* *Si<sub>2</sub>H<sub>6</sub> → *SiH<sub>3</sub>SiH<sub>2</sub> + *H on Rh(111) predosed with chlorine to 6.0 atoms nm⁻², surface cell area 1.01 nm²: rev-vdW-DF2 (remark: the saddle has no imaginary mode on a rigid slab; the saddle is mainly another motion than the bond's breaking) r(Si···H) of the scissile bond in the transition structure 1.50 angstrom, Bader charge on the adsorbate in the transition state (net) 0.02 e, ZPE(TS) − ZPE(reactant state) 0.00 eV
* the reaction SiH3CH2CHCH2* → SiH2CH2CHCH2* + H* on Si-terminated IrSi(011) (axes b < a < c): rev-vdW-DF2 (remark: it probably has a faster way to split) r(Si···H) of the scissile bond in the transition structure 1.61 angstrom, abs(ν<sub>imag</sub>) at the TS, rigid slab 36 cm^-1, Bader charge on the adsorbate in the transition state (net) -0.60 e, ZPE(TS) − ZPE(reactant state) -0.02 eV
* dissociation of adsorbed Si<sub>3</sub>H<sub>8</sub> into adsorbed SiH<sub>3</sub>SiH<sub>2</sub>SiH<sub>2</sub> and H on the Si-terminated (111) surface of C54-phase TiSi<sub>2</sub> with 8.8 preadsorbed Si atoms per nm², surface cell area 1.36 nm²: rev-vdW-DF2 r(Si···H) of the scissile bond in the transition structure 1.75 angstrom, abs(ν<sub>imag</sub>) at the TS, rigid slab 350 cm^-1, Bader charge on the adsorbate in the transition state (net) -0.23 e, ZPE(TS) − ZPE(reactant state) -0.09 eV
* SiH* dissociation to H* + Si* over Si-terminated NbSi<sub>2</sub>(10-12): rev-vdW-DF2 r(Si···H) of the scissile bond in the transition structure 1.95 angstrom, abs(ν<sub>imag</sub>) at the TS, rigid slab 450 cm^-1, Bader charge on the adsorbate in the transition state (net) -0.40 e, ZPE(TS) − ZPE(reactant state) -0.08 eV
* the reaction SiH4* → SiH3* + H* on Mo(110) precovered with 7.1 F per nm², 1.12 nm² cell: rev-vdW-DF2 (remark: the layer rearranges into a higher form than its reference, and a lower one may exist) r(Si···H) of the scissile bond in the transition structure 1.91 angstrom, abs(ν<sub>imag</sub>) at the TS, rigid slab 297 cm^-1, Bader charge on the adsorbate in the transition state (net) -0.64 e, ZPE(TS) − ZPE(reactant state) -0.03 eV
* SiH<sub>2</sub>I<sub>2</sub>* → SiHI<sub>2</sub>* + H* on Co/Si-terminated CoSi(100): rev-vdW-DF2 (remark: it probably has a faster way to split; an earlier saddle may be higher) r(Si···H) of the scissile bond in the transition structure 2.95 angstrom, abs(ν<sub>imag</sub>) at the TS, rigid slab 725 cm^-1, Bader charge on the adsorbate in the transition state (net) -0.60 e, ZPE(TS) − ZPE(reactant state) -0.04 eV
* SiH<sub>2</sub>N(CH<sub>3</sub>)<sub>2</sub>* → SiHN(CH<sub>3</sub>)<sub>2</sub>* + H* on W(110): rev-vdW-DF2 r(Si···H) of the scissile bond in the transition structure 1.98 angstrom, abs(ν<sub>imag</sub>) at the TS, rigid slab 420 cm^-1, Bader charge on the adsorbate in the transition state (net) -0.46 e
* dissociation of adsorbed SiHI into adsorbed SiI and an adsorbed H atom on Si-terminated MnP-type RhSi(011) (axes b < a < c): rev-vdW-DF2 r(Si···H) of the scissile bond in the transition structure 1.97 angstrom, abs(ν<sub>imag</sub>) at the TS, rigid slab 47 cm^-1, Bader charge on the adsorbate in the transition state (net) -0.12 e, ZPE(TS) − ZPE(reactant state) -0.07 eV
* reaction Si<sub>2</sub>H<sub>6</sub>* + Cl* → SiH<sub>3</sub>SiH<sub>2</sub>* + HCl* on Si-terminated NiSi<sub>2</sub>(111): rev-vdW-DF2 r(Si···H) of the scissile bond in the transition structure 1.88 angstrom, d(H–Cl) at the transition state for the incipient bond 1.59 angstrom, abs(ν<sub>imag</sub>) at the TS, rigid slab 842 cm^-1, Bader charge on the adsorbate in the transition state (net) -0.27 e, ZPE(TS) − ZPE(reactant state) -0.12 eV
* the reaction SiH2Br2* → SiHBr2* + H* on Si-terminated tetragonal MoSi2(112): rev-vdW-DF2 r(Si···H) of the scissile bond in the transition structure 1.62 angstrom, abs(ν<sub>imag</sub>) at the TS, rigid slab 92 cm^-1, Bader charge on the adsorbate in the transition state (net) -0.25 e, ZPE(TS) − ZPE(reactant state) -0.06 eV
* SiHF<sub>2</sub>* → SiF<sub>2</sub>* + H* on Ir(111): rev-vdW-DF2 (remark: the saddle is mainly another motion than the bond's breaking) r(Si···H) of the scissile bond in the transition structure 1.51 angstrom, abs(ν<sub>imag</sub>) at the TS, rigid slab 49 cm^-1, Bader charge on the adsorbate in the transition state (net) 0.41 e, ZPE(TS) − ZPE(reactant state) -0.01 eV
* the reaction SiHCl2* → SiCl2* + H* on Ni-terminated δ-Ni2Si(100) (axes b < a < c): rev-vdW-DF2 r(Si···H) of the scissile bond in the transition structure 2.29 angstrom, abs(ν<sub>imag</sub>) at the TS, rigid slab 489 cm^-1, Bader charge on the adsorbate in the transition state (net) 0.01 e, ZPE(TS) − ZPE(reactant state) -0.06 eV
* reaction Si<sub>3</sub>H<sub>8</sub>* + Br* → SiH<sub>3</sub>SiH<sub>2</sub>SiH<sub>2</sub>* + HBr* on Si-terminated Mo<sub>3</sub>Si(110): rev-vdW-DF2 r(Si···H) of the scissile bond in the transition structure 2.21 angstrom, d(H–Br) at the transition state for the incipient bond 1.59 angstrom, abs(ν<sub>imag</sub>) at the TS, rigid slab 83 cm^-1, Bader charge on the adsorbate in the transition state (net) -0.63 e, ZPE(TS) − ZPE(reactant state) -0.10 eV
* reaction SiHOC(CH3)(CHC(CH3)(O))* → SiOC(CH3)(CHC(CH3)(O))* + H* on Ni/Si-terminated NiSi(010) (axes b < a < c): rev-vdW-DF2 r(Si···H) of the scissile bond in the transition structure 2.48 angstrom, abs(ν<sub>imag</sub>) at the TS, rigid slab 380 cm^-1, Bader charge on the adsorbate in the transition state (net) -1.19 e, ZPE(TS) − ZPE(reactant state) -0.06 eV
* the reaction SiHCl2* → SiCl2* + H* on Si/Ti-terminated Ti5Si3(0001): rev-vdW-DF2 (remark: the program warned about an electronic state) r(Si···H) of the scissile bond in the transition structure 2.10 angstrom, abs(ν<sub>imag</sub>) at the TS, rigid slab 559 cm^-1, Bader charge on the adsorbate in the transition state (net) -1.22 e, ZPE(TS) − ZPE(reactant state) -0.05 eV
* the reaction Si3H8* + Cl* → SiH3SiH2SiH2* + HCl* on Ru/Si-terminated CsCl-type RuSi(110): rev-vdW-DF2 r(Si···H) of the scissile bond in the transition structure 2.13 angstrom, d(H–Cl) at the transition state for the incipient bond 1.44 angstrom, abs(ν<sub>imag</sub>) at the TS, rigid slab 166 cm^-1, Bader charge on the adsorbate in the transition state (net) 0.34 e, ZPE(TS) − ZPE(reactant state) -0.10 eV